| Compound | Space group | Case | Theory | Result |
|---|---|---|---|---|
| orthorhombic Ta2RuCo5 | #65 | Ag replacing Ru, sublattice concentration 1/4 | r²SCAN | lattice constant a 7.349 Å; lattice constant b 7.290 Å; lattice constant c 3.665 Å; mean distance from the doped site to its 12 nearest neighbours 2.640 Å; change in volume per atom 0.636 % |
| monoclinic ordered In0.5Al0.5P | #6 | Cd replacing In (site 3 of 3), sublattice concentration 1/6 | r²SCAN | lattice constant a 7.015 Å; lattice constant b 3.970 Å; lattice constant c 9.870 Å; mean distance from the doped site to its 4 nearest neighbours 2.543 Å; change in volume per atom -0.210 % |
| tetragonal ordered Cd0.625Hg0.375Te | #81 | - | HSE | lattice constant a 6.562 Å; lattice constant c 13.13 Å |
| tetragonal zinc cobaltite | #141 | Ir replacing Co, sublattice concentration 1/8 | GGA-PBEsol | lattice constant a 5.741 Å; lattice constant c 8.117 Å; mean distance from the doped site to its 6 nearest neighbours 2.026 Å; change in volume per atom 2.800 % |
| monoclinic InGaAl3N5 | #8 | C replacing N (next to 2 Al, 1 Ga and 1 In), sublattice concentration 1/15 | r²SCAN | lattice constant a 10.55 Å; lattice constant b 3.209 Å; lattice constant c 7.862 Å; mean distance from the doped site to its 4 nearest neighbours 2.042 Å; change in volume per atom 1.034 % |
| orthorhombic V3C2 | #63 | - | r²SCAN | lattice constant a 2.920 Å; lattice constant b 9.380 Å; lattice constant c 7.081 Å; density 6.056 g/cm³; mean distance to the nearest neighbour 1.997 Å; mean distance from C to its 6 nearest neighbours 2.087 Å |
| VMoO5 | P4/n | Cr substituting for V, 1 in 4 | r²SCAN+rVV10 | lattice constant a 6.562 Å; lattice constant c 4.026 Å; change in volume per atom -2.118 % |
| triclinic Cu2HPS4 | #1 | - | GGA-PBEsol | lattice constant a 4.975 Å; lattice constant b 5.077 Å; lattice constant c 6.202 Å; density 3.685 g/cm³; mean distance to the nearest neighbour 1.936 Å; mean distance from Cu to its 4 nearest neighbours 2.266 Å |
| Sr2CaTaO6 | P21/c | - | r²SCAN | lattice constant a 5.809 Å; lattice constant b 5.966 Å; lattice constant c 10.10 Å |
| Fe4Rh4Ni5 | P-1 | - | r²SCAN | lattice constant a 3.704 Å; lattice constant b 6.806 Å; lattice constant c 6.806 Å |
| Ge2Bi2S2Te3 | R3m | - | r²SCAN+rVV10 | lattice constant a 4.127 Å; lattice constant c 51.76 Å |
| tetragonal Ba4ZnAl | #123 | - | r²SCAN | lattice constant a 4.180 Å; lattice constant c 15.45 Å |
| 1T-hafnium ditelluride | - | Al replacing Hf, sublattice concentration 1/9 | r²SCAN+rVV10 | lattice constant a 3.971 Å; lattice constant c 6.714 Å; mean distance from the doped site to its 6 nearest neighbours 2.818 Å; change in volume per atom -0.810 % |
| tetragonal Sc2RuZn4 | #129 | Cd replacing Zn, sublattice concentration 1/16 | r²SCAN | lattice constant a 6.781 Å; lattice constant c 4.940 Å; mean distance from the doped site to its 11 nearest neighbours 2.852 Å; change in volume per atom 1.472 % |
| orthorhombic molybdenum diphosphide | #36 | As replacing P (5-fold site), x_As = 12.5% | r²SCAN | lattice constant a 3.181 Å; lattice constant b 11.26 Å; lattice constant c 5.041 Å; mean distance from the doped site to its nearest neighbour 2.242 Å; change in volume per atom 1.995 % |
| trigonal FeCoNi4 | #156 | - | r²SCAN | lattice constant a 2.473 Å; lattice constant c 12.22 Å |